{"compound": "gaseous NbCl2", "method": "r²SCAN-D4//PBE0-D3(BJ)", "broken-symmetry (BS) doublet energy referenced to the quartet [kJ mol⁻¹]": 48.2}
{"compound": "freestanding (110)-oriented tetragonal HfO2 (P42/nmc) thin film with a thickness of 6 cation layers", "system": "orientation referred to a 3.6 Å × 3.6 Å × 5.2 Å cell, 2×1 periodic cell, uncovered faces, symmetry kept fixed", "method": "r²SCAN+rVV10", "remark": "not checked against measurements; keeps its phase only while its symmetry is held", "effective co-ordination number of cation layer 1, counting inwards from each face and averaging the two": 4.9, "effective co-ordination number of cation layer 2, counting inwards from each face and averaging the two": 6.3, "effective co-ordination number of cation layer 3, counting inwards from each face and averaging the two": 6.6}
{"compound": "Si(001)-(2×1) with all other surface sites capped by H", "system": "reaction Ge2H6(g) → GeH3* + GeH3* (dissociative adsorption; GeH3 goes to the Ge atom and GeH3 to the Si atom) at neighbouring atoms of two dimers in one row (bare Si and bare Ge), periodic surface cell, 2.36 nm²", "method": "transition-state theory on r²SCAN+rVV10", "remark": "this method missed its lab check on barriers", "log10 of the surface reaction rate constant in s⁻¹, starting from the adsorbed state, at 800 °C": 9.6, "log10 of the surface reaction rate constant in s⁻¹, starting from the adsorbed state, at 1000 °C": 10.0}
{"compound": "chlorine-on-oxygen substitutional defect in amorphous indium-gallium-zinc oxide (In:Ga:Zn molar ratio of 10:1:1)", "system": "mean value over the sites", "method": "HSE06", "remark": "a learned potential made the glass; not checked against measurements; some sites trap no further electrons; some of its traps are shallow in r2SCAN, and may ionise in a larger cell", "transition level (+/−) below Ec [eV]": -0.86}
{"compound": "Ru_4 on fully CH3-terminated Si(111) (one CH3 on each top Si atom)", "system": "best structure from the search, no reaction with the substrate", "method": "HSE06+D3(BJ)//r²SCAN+rVV10", "remark": "the same calculation in r2SCAN+rVV10 missed its lab check", "Eb/n relative to isolated gas-phase atoms (positive = bound) [eV]": 2.29}
{"compound": "bare (110) face of tungsten", "system": "reaction [C5H14NSi]* + SiH(NMe2)3 → NMe2* + [C5H14NSi]SiH(NMe2)2* (SiH(NMe2)3 = tris(dimethylamino)silane) at a full inhibitor layer of (dimethylamino)trimethylsilane (bound by SiMe3(NMe2) → SiC5H14N* + ½ H2; 2.0 per nm²), 1.48 nm² supercell, gas pressure 10 Pa", "method": "transition-state theory on optB88-vdW//r²SCAN+rVV10", "remark": "not checked against measurements; from a constrained structure, not a true saddle; with estimated vibrations", "log10 of the rate constant from the adsorbed state in s⁻¹ at 250 °C": -29.9}
{"compound": "fcc Ir(100) with a flat, clean surface", "system": "118 Å² surface cell", "method": "r²SCAN", "remark": "not checked against measurements", "fraction of reflected electrons with conserved in-plane wavevector": 1, "share of reflected electrons that change band": 0.13}
{"compound": "reaction NH3* + F* → NH2* + HF* on Rh(111) precovered with 6.0 N per nm²", "system": "cell cross-section 1.01 nm^2", "method": "r²SCAN+rVV10//rev-vdW-DF2", "remark": "not checked against measurements; the layer rearranges into a lower form than its reference; the layer has a lower arrangement that the search missed; the slab's lower magnetic state isn't used", "reaction energy with each species adsorbed separately [eV]": 0.57}